DFT results

With DD-PBE0 on HSE06 geometries, we obtain for chlorine on the oxygen site (Cl_O) in baddeleyite (ZrO2) (charge 0, spin 1/2, on the O site with 3 Zr at a mean 2.09 Å, about C1 symmetry, nucleus: Cl with 3 Zr at 2.44 to 2.60 Å and 3 O at 2.64 to 2.71 Å, part of the defect, 2.44 Å from the atom with the most spin) a quadrupole coupling eQVzz/h of ³⁵Cl of 10.1 MHz and a net spin on the atom (in its Voronoi cell) of 0.015 electrons.
With PBEsol on HSE06 geometries, we obtain for the complex formed by chlorine on the oxygen site and a hydrogen interstitial (Cl_O–H_i) in alpha-Al2O3 (charge +1, spin 1/2, about C1 symmetry, nucleus: Cl with 4 Al at 2.14 to 2.26 Å, part of the defect, 3.64 Å from the atom with the most spin) (remark: this charge is never the stable one) a quadrupole coupling eQVzz/h of ³⁵Cl of 13.4 MHz and a net spin on the atom (in its Voronoi cell) of 0.000 electrons.
With hybrid DFT (HSE06), we obtain for Cl on Si's site in diamond cubic Si [Fd-3m] (charge +2, spin 1/2, about C2v symmetry, nucleus: Cl with 2 Si at 2.39 to 2.47 Å, part of the defect, 2.97 Å from the atom with the most spin) a quadrupole coupling eQVzz/h of ³⁵Cl of -24.1 MHz, a field-gradient asymmetry η of 0.74, a net spin on the atom (in its Voronoi cell) of 0.054 electrons, a net s spin on the atom (in its PAW sphere) of 0.027 electrons, a net p spin on the atom (in its PAW sphere) of -0.008 electrons and a net d spin on the atom (in its PAW sphere) of 0.001 electrons.
Calculations on a substitutional chlorine dopant (Cl_C) in cubic diamond (C) (charge -1, spin 1, about C2v symmetry, nucleus: Cl with 4 C at 1.73 to 2.08 Å, part of the defect, 2.08 Å from the atom with the most spin) with r²SCAN on HSE06 geometries yield a quadrupole coupling eQVzz/h of ³⁵Cl of -57.6 MHz and a net spin on the atom (in its Voronoi cell) of 0.354 electrons.
Calculations on chlorine on the carbon site (Cl_C) in 4H-SiC [P63mc] (4H polytype, charge +2, spin 1/2, on the hexagonal site of C, about Cs symmetry, nucleus: Cl with 4 Si at 2.26 to 2.50 Å, part of the defect, 2.5 Å from the atom with the most spin) with r²SCAN on HSE06 geometries yield a quadrupole coupling eQVzz/h of ³⁵Cl of 13.1 MHz and a net spin on the atom (in its Voronoi cell) of 0.019 electrons.